DFT results

compound	space group	theory	remark	ΔHf [eV/atom]
monoclinic As3 Sc1 Se4 Te2	Cm, No. 8	PET-OMAD-S+D3(BJ) (machine-learned potential)	-	-0.42
rhombohedral As5 B1 In4	R3m, No. 160	AM05	doubtful: it includes the strain energy of another functional's geometry	0.04
SnSi2Ge4C	Pm	GGA-PBEsol	-	0.32
CsNaTe	P-6m2	r²SCAN	-	-1.16
tetragonal Mg5PdZn intermetallic	P4/mmm, No. 123	rev-vdW-DF2	-	-0.22
HfAu	P4/nmm	r²SCAN	-	-0.58
orthorhombic CaLaAg4 intermetallic	Imm2, No. 44	GGA-PBEsol	-	-0.28
orthorhombic Ti6Mn3TlSn2 intermetallic	Cmmm, No. 65	HSE06	-	0.19